| Compound | Space group | Theory | Result |
|---|---|---|---|
| Ca8CrNb7O24(O2)4 | P1, #1 | r2SCAN | atomic volume 13.9 Å3/atom |
| Zr9C4O2 (10-12) | P-3c1, #165 | r2SCAN | E_vac − E_F 3.02 eV |